Zn3CdSe4 (space group P-4m2, tetragonal), +1.5% biaxial strain parallel to (110) by GGA-PBEsol → strain energy per atom 2.216 meV/atom, average in-plane stress (σ_xx + σ_yy)/2 (tensile > 0) 0.986 GPa
AlRuBa2O6 (space group Fm-3m, cubic), under +3% shear between [110] and [001] by SevenNet-l3i5 (machine-learned potential) (remark: not the ground state) → strain energy per atom 3.823 meV/atom, shear stress τ 3.195 GPa
Sn2Si2Ge (space group R3m, rhombohedral), -1.6% [0001] uniaxial strain by GFN1-xTB (tight binding) → strain energy per atom 1.860 meV/atom, uniaxial stress (tension positive) -1.450 GPa
Ga2PSb (space group R3m, rhombohedral), +2.4% biaxial strain parallel to (0001) by optB88-vdW → strain energy per atom 10.56 meV/atom, average in-plane stress (σ_xx + σ_yy)/2 (tensile > 0) 2.753 GPa
BaPb3O4 (space group I4mm), +1.5% uniaxial strain along [100] by SevenNet-0 (machine-learned potential) → strain energy per atom 1.226 meV/atom, uniaxial stress (tension positive) 1.230 GPa
ZnHg3MgTe5 (space group R3m, rhombohedral), +2.4% strain along [11-20], no Poisson relaxation by r²SCAN → strain energy per atom 3.763 meV/atom, uniaxial stress (tension positive) 1.458 GPa
scheelite VScO4, +1.5% biaxial strain parallel to (001) by SG4 → strain energy per atom 4.343 meV/atom, average in-plane stress (σ_xx + σ_yy)/2 (tensile > 0) 4.650 GPa
In6NP4As (space group R3, rhombohedral), +1% biaxial strain parallel to (0001) by GFN1-xTB (tight binding) → strain energy per atom 1.776 meV/atom, average in-plane stress (σ_xx + σ_yy)/2 (tensile > 0) 1.130 GPa
zircon-type HfSiO4, +1% biaxial strain parallel to (001) by LDA → strain energy per atom 2.623 meV/atom, average in-plane stress (σ_xx + σ_yy)/2 (tensile > 0) 4.308 GPa
zincblende ZnSe, -1% biaxial strain parallel to (110) by r²SCAN → strain energy per atom 1.858 meV/atom, average in-plane stress (σ_xx + σ_yy)/2 (tensile > 0) -1.240 GPa
AlCo2Si2 (space group P-3m1, trigonal), +2% biaxial strain parallel to (0001) by PET-OMat-S (machine-learned potential) → strain energy per atom 9.481 meV/atom, average in-plane stress (σ_xx + σ_yy)/2 (tensile > 0) 5.852 GPa
YAlF6 (space group Fm-3m), +3% biaxial strain in the (001) plane by BLYP → strain energy per atom 19.96 meV/atom, average in-plane stress (σ_xx + σ_yy)/2 (tensile > 0) 6.025 GPa
ε-SnAg3, -1.5% [010] uniaxial strain by HSE → strain energy per atom 1.120 meV/atom, uniaxial stress (tension positive) -1.361 GPa
CdPb4STe4 (space group R-3m, rhombohedral), +3% [1-100] uniaxial strain by GGA-PBEsol → strain energy per atom 3.855 meV/atom, uniaxial stress (tension positive) 1.330 GPa
GaAu2Mn (space group Fm-3m, cubic), +1.2% [110] uniaxial strain by HISS (remark: doubtful: the k-mesh, or the interpolation on it, may be too coarse) → strain energy per atom -0.340 meV/atom, uniaxial stress (tension positive) -0.322 GPa
stannite SnZnCu2S4, +2.25% strain along [100], no Poisson relaxation by PET-OMat-S (machine-learned potential) → strain energy per atom 2.919 meV/atom, uniaxial stress (tension positive) 2.011 GPa